Simulation summary

| Compound | Symmetry | System | Method | Remark | Result |
|---|---|---|---|---|---|
| cyclo[CH(SiH<sub>3</sub>)CHCHCHCH] on the Ni/Si-terminated NiSi (010) facet (axis convention b < a < c) | - | - | rev-vdW-DF2 | this method missed its lab check | adsorption energy E<sub>ads</sub> (negative = bound) -2.68 eV; formation energy E<sub>f</sub> with respect to gaseous SiH<sub>4</sub>, CH<sub>4</sub> and H<sub>2</sub> 3.31 eV |
| reaction SiH3Cl* → SiH2Cl* + H* on Si-terminated CoSi2(111) precovered with 2.7 Me-amd per nm² | - | 1.49 nm² cell, Me-amd: N,N'-dimethylacetamidinate | harmonic transition-state theory on r²SCAN+rVV10//rev-vdW-DF2 | the same calculation in rev-vdW-DF2 missed its lab check on clean surfaces' barriers; the layer rearranges into a lower form than its reference; the layer has a lower arrangement that the search missed; DFT didn't follow the whole path | 300 °C reverse rate constant per site at unit coverages, log10(k/s⁻¹) -1.9 |
| α-Al<sub>2</sub>O<sub>3</sub> | - | C on the Al site, overall spin moment 2 μB when the defect charge is +3, 1 μB when it is +2 | hybrid DFT (HSE06) | - | triple donor level (2+/3+) above E<sub>v</sub> 0.27 eV; triple donor level (2+/3+) below E<sub>c</sub> 7.85 eV |
| porous organosilicate glass (SiCOH) with two methyl groups to three Si (modelled as Si27C18O45H54) | - | reaction Si-CH3 + HBr → Si-Br + CH4 of one molecule with one Si-CH3 bond, at one 1.84 Å bond picked for a low transition state, with the attacked Si bonded to 3 O and 1 C, and the leaving C to 3 H and 1 Si at angles of 111°, 111° and 112° to the bond, in the product | r²SCAN+rVV10 | the glass is a bond-switching model | net charge on the attacked Si by Bader partitioning 3.15 e; q<sub>Bader</sub>(Br of the molecule) -0.71 e |
| clean monoclinic HfO<sub>2</sub>(001) slab | - | Zr atom (bonded to 4 Cl, and to 2 O of the surface) of intact adsorbed ZrCl4, adsorbate coverage of 0.95 per nm² | HSE06 ΔSCF on r²SCAN+rVV10 geometries | not checked against measurements; the surface is metastable, as it has a lower form; partly dissociated, with a bond stretched by over 18%; a bond of the surface opens; less sure for a transition metal in a compound | Zr 3d5/2 binding energy shift relative to Zr bonded to 4 Cl in gas-phase ZrCl<sub>4</sub> -1.73 eV |
| the reaction MoH2(Cp)* → MoH2* + (Cp)* on Mo/Si-terminated tetragonal MoSi2(110) | - | - | rev-vdW-DF2 | this method puts whole depositions too far uphill | energy of reaction with all species adsorbed separately 1.33 eV |
| PH<sub>3</sub>/TaC(100) adsorption system with a bare substrate | - | molecular adsorption, coverage 0.78 nm⁻² | r²SCAN+rVV10 | - | shortest bond from adsorbate P to surface Ta 2.61 Å; largest change in P-H bond length on adsorption -0.006 Å |
| Ru(Me-amd)(CO)2 adsorbed on Ru(10-15) precovered with 17.7 Si per nm² | - | 1.69 nm² cell, Me-amd: N,N'-dimethylacetamidinate | RPBE//rev-vdW-DF2 | the same calculation in rev-vdW-DF2 missed its lab check on clean surfaces; the surface itself rearranges; the layer rearranges into a lower form than its reference; the layer is metastable | E<sub>form</sub> (ref. Ru(s), CH<sub>4</sub>(g), NH<sub>3</sub>(g), H<sub>2</sub>O(g), H<sub>2</sub>(g)) 7.82 eV; change in adsorbate binding energy from the clean surface (positive = weakened, negative = strengthened) 0.56 eV |
| monoclinic ZrO<sub>2</sub> | - | N–La defect pair (N<sub>O</sub>–La<sub>Zr</sub>), charge +3, spin 1/2, on the O site with 3 Zr at a mean 2.09 Å, about C1 symmetry, nucleus: Zr with 7 O at 2.02 to 2.30 Å and 1 N at 2.58 Å, 2.58 Å from the atom with the most spin | r²SCAN on HSE06 geometries | the isotropic part is numerically unsure by about 3 MHz; the isotropic part lacks core polarization; in a test radical the isotropic part was over 25% off the all-electron value | ⁹¹Zr Fermi contact term A<sub>iso</sub> -10.8 MHz |
| amorphous InGaZnO<sub>4</sub> | - | O atom (neighbours In at 2.08 Å (which has 5 O), In at 2.12 Å (4 O), In at 2.38 Å (4 O); H at 2.25 Å; 2.16 Å from the defect) at an O vacancy with one H 3.5 Å away (charge -1; as H on metal; the missing O was bonded to 3 In and 1 Ga; the metals nearest to the vacant site are In at 1.6 Å, In at 1.8 Å, In at 2.2 Å, Zn at 3.5 Å and Ga at 3.6 Å) | HSE06 ΔSCF on r²SCAN geometries | not checked against measurements; a learned potential made the glass; metals trap two of the electrons, and in HSE06 such forms are almost never as stable as charge +1; without the cell's charged background, about 0.2 eV higher per unit of positive charge | ΔBE(O 1s) relative to the O mean in the defect-free film -1.27 eV |
| MgO | Fm-3m | Tc on Mg's site, charge 0, spin 1/2, about D4h symmetry | hybrid DFT (HSE06) | - | combined contribution of all magnesium atoms to the net spin magnetisation 0.01 electrons; combined contribution of all oxygen atoms to the net spin magnetisation 0.15 electrons; combined contribution of all technetium atoms to the net spin magnetisation 0.83 electrons |
| β-Si3N4(0001) with 6.0 NH2 and 6.0 NH per nm² | - | band of the Si-N stretch of NH2 bonded to Si (mixed with the motion of the slab's own bonds; 5 modes per cell) at the reacting site before the step Ru(dmbd)(CO)3 → Ru(dmbd)(CO)2* + CO (dmbd = 2,3-dimethylbutadiene), 1.5 nm² cell | r²SCAN+rVV10 | such values missed their lab check in r2SCAN+rVV10 | intensity-weighted harmonic frequency ΣI_iω_i/ΣI_i 834 1/cm; vibrational wavenumber in the harmonic approximation with hydrogen exchanged for deuterium 791 1/cm |
| bare Si(100), with buckled dimers (p(2×2)) | - | C atom (bonded to 3 H and C) of intact adsorbed EtNH2, coverage 0.85 per nm² | r²SCAN on r²SCAN+rVV10 geometries | - | Bader charge on C in the ground state 0.04 e; net Bader charge of the core-ionized carbon atom, core-hole charge included -1.11 e; gain in QTAIM electron population of the adsorbate due to the core hole (exaggerates the charge transfer) 0.15 |
| a shorted capacitor of wurtzite Al0.86Sc0.14N (0001) between Ta(111) electrodes | - | 8 cation planes thick, ordered alloy with zigzag chains of the rarer cation, bcc Ta strained to fit the film, abrupt single-domain model | PBEsol on r²SCAN+rVV10 geometries | the same calculation in HSE06 missed its lab check; an electrode reconstructed | Φ<sub>n</sub> (P pointing away from the interface) 1.38 eV; electron barrier Φ<sub>e</sub> at the interface with positive bound polarization charge 1.29 eV; hole injection barrier at the electrode from which the polarization points away 1.87 eV; hole barrier height for polarization directed toward the interface 1.97 eV |
| Mo(110), with half a layer of O in threefold hollows (2×1) | - | N atom (in C6H14N; bonded to 2 C, and to 2 Mo of the surface) of the adsorbed product of the step SiH3(NiPr2) → SiH3* + NiPr2*, coverage 0.89 per nm² | r²SCAN+rVV10 | the product may have lower forms | smallest bond length d(N–C) 1.49 Å; longest N-C bond distance 1.50 Å; min. N-Mo bond length (to surface) 2.21 Å; longest N–Mo bond length to the surface 2.28 Å; height relative to the topmost heavy atom of the surface before adsorption 0.9 Å |
| amorphous ternary oxide containing gallium and zinc in a mole ratio of 1 to 2 | - | Zn atom (bonded to 4 O; 3.96 Å from the defect) at interstitial H (charge -1; as a hydroxyl; nearest metals Zn at 2.2 Å, Zn at 2.4 Å, Zn at 2.4 Å, Zn at 2.5 Å and Zn at 2.6 Å) | LAK on r²SCAN geometries | such values missed their lab check; a learned potential made the glass; metals trap two of the electrons, and in HSE06 such forms are almost never as stable as charge +1; includes a lasting rearrangement of the glass | zinc-67 quadrupolar coupling C_Q 27.5 MHz |